Calculated properties

Q: What does ωB97X-D3(BJ) give for the exchange reaction MoOF₄(g) + TiCl₄(g) → MoOClF₃(g) + TiCl₃F(g)?
A: The new Mo–Cl bond length in the first product is 2.26 angstrom, the MBO of the newly formed Mo–Cl bond in product 1 is 1.08, the Hirshfeld stockholder charge on the first product's molybdenum atom is 1.05 e, the r_Ti–F (new bond in product 2) is 1.73 angstrom, the Mayer bond order of the second product's new titanium–fluorine bond is 1.03 and the Hirshfeld charge of the titanium atom in the second product is 0.52 e.